Simulation summary

compound & symmetry & method & bare plasma frequency ωpl [eV] & rms band velocity at the Fermi level [×10⁵ m/s] & ρ0 × λ [×10⁻¹⁶ Ω m²] & lowest plasma frequency ωp [eV] & maximum plasma frequency [eV] & ρ0λ along the best axis [×10⁻¹⁶ Ω m²] \\
\hline
Ta₆Nb₃Mo & P2₁/m & r²SCAN & 5.13 & 3.96 & 8.17 & 5.01 & 5.25 & 7.64 \\